r2SCAN meta-GGA run on MnCo2Al (space group Fm-3m), (111) biaxial strain, ε = +2.4% (remark: without LO-TO splitting) finished: maximum zone-center phonon frequency (no LO-TO splitting) = 359 cm^-1
HSE06 hybrid DFT run on Pb3SnS4 (space group R-3m) finished: cell volume per atom = 26.1 Å3/atom
DFT (PBEsol) run on TiCu2Al (space group Fm-3m), (001) biaxial strain, ε = -0.8% finished: lowest zone-center optical phonon frequency (negative if imaginary) = 143.9 cm^-1
r2SCAN-L run on AlB5N6 (space group P3m1), at p = 5 GPa finished: computed lowest direct bandgap = 5.021 eV